With LAK on r²SCAN geometries, we obtain for a Ga atom (bonded to 4 O at 1.79 to 1.89 Å) in InGaZnO4 in a low-density amorphous state at 5.24 g/cm³ (defect-free, quenched sample 3) (remark: such values missed their lab check; a learned potential made the glass) a ⁷¹Ga quadrupolar coupling constant C_Q of 14.6 MHz.